Simulation summary

crystal, space group, theory, volume [Å3/atom]
Sr2NiSbN, No. 123, r2SCAN, 23
TlInHfF6, P42nm, r2SCAN, 21
KNaCo2Br8, No. 1, r2SCAN+U+rVV10, 31
LiSrInO3, P21/m, r2SCAN, 13
VP2, No. 140, r2SCAN, 14
Cu3Co3S8, No. 166, r2SCAN, 15
Au3GeSb2, No. 139, r2SCAN, 22
NiRh3Pt12, No. 123, r2SCAN, 15
Rb3Ac2BiS6, No. 12, r2SCAN+rVV10, 31
C14H18Cl4, P21/c, r2SCAN+rVV10, 10
Ra4TeI5, Immm, r2SCAN+rVV10, 50
CsAg2CeBr6, No. 146, r2SCAN+U, 34